α-cristobalite SiO₂(101) surface with 4.9 single silanol groups per nm², band of the O-H stretch of OH bonded to Al (2 modes per cell) at the reacting site before the step Al-O-H* + Hf(NMe2)4 → Al-O-Hf(NMe2)3* + HNMe2 (earlier: AlMe3 monomer binds at O-H and loses Me as CH4, then H2O replaces the grafted group's Me with OH, releasing CH4 (twice)), 1.6 nm² per periodic cell by r²SCAN+rVV10 (remark: such values missed their lab check in r2SCAN+rVV10) => harmonic wavenumber of the band's lowest mode 3880 cm-1, harmonic wavenumber of the band's highest mode 3895 cm-1
amorphous InGaZnO4 with 6.9 OH per nm², band of the Ga-O stretch of OH bonded to Ga (2 modes per cell) at the reacting site after the step O-HfCl3* + H2O → O-HfCl2(OH)* + HCl (earlier: HfCl4 binds at O-H and loses Cl as HCl), 1.2 nm² cell by r²SCAN+rVV10 (remark: such values missed their lab check in r2SCAN+rVV10; one small patch, and a learned potential made the glass; other bonds also changed, which the equation doesn't show; the product may have lower forms) => harmonic wavenumber of the band's lowest mode 633 cm-1, harmonic wavenumber of the band's highest mode 654 cm-1